Simulation summary

Na2CuF4 (P2_1/c), start: r²SCAN by DFT (r2SCAN) → band gap of the r2SCAN starting point for G0W0 1.76 eV
MgMo2O4 (Fd-3m), start: r²SCAN by DFT (r2SCAN) → band gap of the r2SCAN starting point for G0W0 1.52 eV
CaV3O5 (Cmcm), start: r²SCAN by DFT (r2SCAN) → band gap of the r2SCAN starting point for G0W0 0.16 eV